Computed values

the NaBr(100)/BaHI(001) interface was studied in r2SCAN+rVV10, where its work of separation equals 0.155 J/m^2, its minimum distance across the interface d_min equals 3.62 Å and its interface dipole (ID) equals -0.370 eV.
a Ni(001)/LaAlO₃(10−10) stack was studied in r2SCAN+rVV10 (remark: this method failed a lab check: a work of adhesion's change between two substrates), where its work of separation equals 1.46 J/m^2, its work of adhesion (lesser of the work of separation and twice the metal surface energy) equals 1.46 J/m^2 and its contact angle equals 120 °.
Within r2SCAN+rVV10, the NaCl(100)/ZnCl₂(100) interface, coincidence cell 2 is found to have a work of separation of 0.377 J/m^2, a minimum distance across the interface d_min of 2.36 Å and an interface dipole (ID) of -1.58 eV.
the YI₃(0001)/SiS₂(010) interface was studied in r2SCAN+rVV10, where its work of separation equals 0.160 J/m^2, its minimum distance across the interface d_min equals 3.83 Å and its interface dipole (ID) equals -0.0352 eV.
Within r2SCAN+rVV10, Fm-3m YB12(110) on Fm-3m MgS(100), fit 2 (remark: this method failed a lab check: work of separation) is found to have a work of separation of 1.05 J/m^2.
the Lu₂O₃(110)/Rb₂PtCl₆(110) interface was studied in r2SCAN+rVV10, where its work of separation equals 0.371 J/m^2, its minimum distance across the interface d_min equals 2.82 Å and its interface dipole (ID) equals -0.174 eV.
Within r2SCAN+rVV10, P-3m1 MgCl2(0001) on F-43m InAs(100), fit 3 is found to have a work of separation of 0.185 J/m^2, a minimum distance across the interface d_min of 3.31 Å and an interface dipole (ID) of -0.202 eV.
the PdCoO₂(0001)/cubic ZnS(111)B interface, coincidence cell 2 was studied in r2SCAN+rVV10 (remark: this method failed a lab check: work of separation), where its work of separation equals 2.76 J/m^2.
the rhombohedral Ga₂O₃(01-12)/4H SiC(11-20) interface was studied in r2SCAN+rVV10, where its work of separation equals 3.80 J/m^2, its minimum distance across the interface d_min equals 1.67 Å and its interface dipole (ID) equals -0.742 eV.
the NaBr(100)/SrTiO₃(100) interface was studied in r2SCAN+rVV10, where its work of separation equals 0.650 J/m^2, its minimum distance across the interface d_min equals 2.47 Å and its interface dipole (ID) equals 0.839 eV.
Within r2SCAN+rVV10, Fm-3m TiN(100) on I-43d Bi4Ge3O12(110) (remark: this method failed a lab check: work of separation) is found to have a work of separation of 1.49 J/m^2.
the Al(111)/CrB₄(001) interface, coincidence cell 2 was studied in r2SCAN+rVV10, where its work of separation equals 3.27 J/m^2, its minimum distance across the interface d_min equals 2.31 Å and its work function difference (film minus the substrate) equals -0.768 eV.
Within r2SCAN+rVV10, P4/mmm Ba2Nb5O9(001) on F-43m AlSb(100), fit 2 (remark: this method failed a lab check: work of separation) is found to have a work of separation of 1.46 J/m^2.
the cubic GeTe(110)/cubic LaAlO₃(110) interface was studied in r2SCAN+rVV10, where its work of separation equals 0.586 J/m^2, its minimum distance across the interface d_min equals 1.93 Å and its interface dipole (ID) equals 0.834 eV.
Within r2SCAN+rVV10, the TiSe₂(0001)/Pt₂B(0001) interface is found to have a work of separation of 1.42 J/m^2, a minimum distance across the interface d_min of 2.49 Å and a work function difference (film minus the substrate) of 0.0505 eV.
the RuSi(100)/Sr₄As₂O(001) interface was studied in r2SCAN+rVV10, where its work of separation equals 1.86 J/m^2, its minimum distance across the interface d_min equals 2.59 Å and its interface dipole (ID) equals 1.73 eV.